crystal & space group & system & theory & result \\
\hline
Ga$_{3}$AuNi$_{4}$ & P4/mmm & neutral antisite nickel on the gallium sublattice (site 2 of 3), cell size N$_{atoms}$ = 32 & r2SCAN+rVV10 & electronic density of states near the Fermi level (within about 0.4 eV) 0.557 states/eV per atom \\
RhCo$_{3}$Sb$_{8}$ & P1 & - & r²SCAN & mean nearest-neighbour (NN) distance of cobalt for a coordination number of 6 2.555 Å \\
PtIrSc$_{2}$ & P4/mmm & - & N12 & avg. Fermi velocity v$_{F}$ 5.476 10⁵ m/s \\
PoSbI & C2/m & tellurium atom occupying an iodine lattice site, sublattice concentration 1/12 & PET-MAD-S 1.6+D3(BJ) (machine-learned potential) & substitution energy E$_{sub}$ 1.32 eV \\
AgPt$_{3}$ & I4/mmm & lead atom occupying a silver lattice site, doped with 20% lead & LDA (VWN) & electronic density of states near the Fermi level (within about 0.4 eV) 1.099 states/eV per atom \\
Ni$_{2}$LaBaAs$_{2}$ & P$\bar{3}$m1 & antimony atom occupying an arsenic lattice site, sublattice concentration 1/8 & HSE & electronic density of states near the Fermi level (within about 0.4 eV) 0.304 states/eV per atom \\
MnCoY$_{2}$O$_{6}$ (0 1 0) & P2$_{1}$/c & t$_{film}$ = 8.3 Å & HSE12s & computed bandgap 0.00 eV \\
NaBH4 & P42/nmc & Ga substituting for B, 1 in 8 & HSE & computed widest gap in the density of states around E$_{F}$ 6.892 eV; computed electronic gap between occupied and empty levels 6.892 eV \\